DFT results

With ωB97X-D3(BJ), we obtain for the gas-phase protolysis Ni(CH2CHCH2)Cp + (CH3)2NNH2 → Ni(CH3N(CH3)NH)Cp + CH3CHCH2 a r_Ni–N (new bond in product 1) of 1.86 angstrom, a Mayer bond order (MBO) of the newly formed Ni–N bond in the first product of 1.39, a first product's Hirshfeld charge on nickel of 0.09 e, a H-C distance (new bond, second product) of 1.10 angstrom and a H–C Mayer bond order in the second product (new bond) of 0.96.